{"formula": "SiC(110) (F-43m) contacted by ZrSi2(001)", "xc": "r²SCAN+rVV10 with HSE06 band edges", "remark": "this method failed a lab check: a barrier's change between two metals on one substrate", "ΦBn [eV]": 0.52, "ΦBp [eV]": 1.71}
{"formula": "LaB6 on GaN(0001)", "xc": "r²SCAN with HSE06 band edges", "remark": "this method failed its lab check", "ΦBn [eV]": 0.51, "ΦBp [eV]": 2.64}
{"formula": "NbPd3/AlN(000-1) Schottky junction", "xc": "r²SCAN with HSE06 band edges", "remark": "this method failed its lab check", "ΦBn [eV]": 2.40, "ΦBp [eV]": 3.21}
{"formula": "Dy2O3(110) contacted by Cu2SnTe3(010)", "xc": "r²SCAN+rVV10 with HSE06 band edges", "remark": "this method failed a lab check: a barrier's change between two metals on one substrate; 4f levels left out", "ΦBn [eV]": 2.86, "ΦBp [eV]": 2.63}
{"formula": "Ag(001) on SrF2(111) (fluorite structure)", "xc": "r²SCAN+rVV10 with HSE06 band edges", "ΦBn [eV]": 3.45}
{"formula": "LaSn3/InGaAs2(110) Schottky junction", "xc": "r²SCAN with HSE06 band edges", "remark": "this method failed its lab check", "ΦBn [eV]": -0.07, "ΦBp [eV]": 0.59}
{"formula": "Sr/N-terminated diamond(110) Schottky junction", "xc": "r²SCAN with HSE06 band edges", "remark": "this method failed its lab check", "ΦBn [eV]": 2.51, "ΦBp [eV]": 2.79}
{"formula": "YI3(0001) contacted by As(0001)", "xc": "r²SCAN+rVV10 with HSE06 band edges", "remark": "this method failed a lab check: a barrier's change between two metals on one substrate", "ΦBn [eV]": 0.98, "ΦBp [eV]": 2.40}
{"formula": "MgIr2/4H-SiC(0001) Schottky junction", "xc": "r²SCAN with HSE06 band edges", "remark": "this method failed its lab check", "ΦBn [eV]": 1.62, "ΦBp [eV]": 1.52}
{"formula": "amorphous Nd0.8Ti0.2O1.6/Si gate stack", "xc": "r²SCAN with hybrid band edges", "remark": "a learned potential made the glass; this method failed its lab check; 4f levels left out", "conduction band discontinuity (barrier for electrons) [eV]": 1.681, "valence band discontinuity (barrier for holes) [eV]": 2.363}
{"formula": "ZrSi2/CdTe(001) Schottky junction", "xc": "r²SCAN with HSE06 band edges", "remark": "this method failed a lab check: a barrier's change between two contacts on one III–V crystal; this method failed a lab check: a barrier's change between two nitrides or other such compounds on Si or Ge", "ΦBn [eV]": 0.51, "ΦBp [eV]": 0.74}
{"formula": "ErPt3 on AlN(10-10)", "xc": "r²SCAN with HSE06 band edges", "remark": "this method failed its lab check; 4f levels left out", "ΦBn [eV]": 2.85, "ΦBp [eV]": 2.76}